formula & symmetry & functional & result \\
\hline
C10H6CrO5 & P-1 & r2SCAN+rVV10 & C24 -1.8 GPa; C25 2.2 GPa; C26 2.3 GPa; C34 -2.1 GPa; C35 -1.1 GPa; C36 -0.9 GPa \\
Co2PdP & Cmcm & r²SCAN & C44 67.5 GPa; C55 119 GPa; C66 94.5 GPa \\
Zr4AgAu3 & P4mm & r²SCAN & C11 220 GPa; C12 67.9 GPa; C13 106 GPa; C33 193 GPa; C44 75.4 GPa; C66 37.4 GPa \\
BaLa3Ru & Pmmm & r²SCAN & C44 11.1 GPa; C55 7.4 GPa; C66 14.3 GPa \\
MgTaZn2 & P4/mmm & r²SCAN & C11 208 GPa; C12 47.9 GPa; C13 78.6 GPa; C33 119 GPa; C44 106 GPa; C66 35.6 GPa \\
rock-salt BaTe & Fm-3m & r2SCAN+rVV10 & C11 79.5 GPa; C12 8.9 GPa; C44 11.8 GPa \\
WMoSi4 & C2/m & r²SCAN & C46 2.3 GPa \\
BiSc4Te3 & Cmmm & r2SCAN+rVV10 & C11 114 GPa; C12 19.6 GPa; C13 72.0 GPa; C22 167 GPa; C23 19.1 GPa; C33 113 GPa \\
TiSnO3 & P2_1/m & r2SCAN+rVV10 & C46 -12.1 GPa \\
SrMg2Ga2N4 & Cm & r²SCAN & C46 -1.8 GPa \\
SrRuF6 & C2 & r²SCAN & C44 23.1 GPa; C55 23.5 GPa; C66 17.1 GPa; C15 -11.6 GPa; C25 2.5 GPa; C35 12.0 GPa \\
Li5Fe5Si7O24 & P1 & r2SCAN+U & C11 113 GPa; C12 22.3 GPa; C13 41.4 GPa; C22 98.6 GPa; C23 28.4 GPa; C33 97.9 GPa \\
Cs2Cd(SeO3)2 & R-3m & r²SCAN & C11 96.3 GPa; C12 43.5 GPa; C13 22.9 GPa; C33 49.4 GPa; C44 14.6 GPa; C14 -5.1 GPa \\
AgSn4 & P4/nbm & r²SCAN & C11 82.0 GPa; C12 52.2 GPa; C13 39.0 GPa; C33 54.2 GPa; C44 9.4 GPa; C66 8.6 GPa \\
ScGa2AlS6 & C2/c & r²SCAN & C46 9.4 GPa \\
Ta3Ni2Si & Fd-3m & r²SCAN & C11 296 GPa; C12 182 GPa; C44 90.7 GPa \\
CoFeGe2O6 & C2/c & r2SCAN+U & C11 223 GPa; C12 93.6 GPa; C13 91.6 GPa; C22 197 GPa; C23 108 GPa; C33 251 GPa \\
MgPd3Au2 & P-62m & r²SCAN & C11 207 GPa; C12 123 GPa; C13 105 GPa; C33 250 GPa; C44 36.0 GPa \\
CaYCuGa & F-43m & r²SCAN & C11 78.8 GPa; C12 48.5 GPa; C44 44.7 GPa \\
Zr13Co2 & P-1 & r²SCAN & C45 6.9 GPa; C46 -4.2 GPa; C56 -1.6 GPa \\
ZrCl & R-3m & r2SCAN+rVV10 & C11 105 GPa; C12 59.5 GPa; C13 14.7 GPa; C33 51.1 GPa; C44 12.2 GPa; C14 6.2 GPa \\
PdVTe4 & Cm & r2SCAN+rVV10 & C11 45.3 GPa; C12 31.6 GPa; C13 21.1 GPa; C22 97.3 GPa; C23 24.2 GPa; C33 77.0 GPa \\
HP-KB3O5 & C2/c & r²SCAN & C46 -46.4 GPa \\
ordered SnSe0.5S0.5 & Pmc2_1 & r2SCAN+rVV10 & C44 22.6 GPa; C55 22.7 GPa; C66 36.4 GPa \\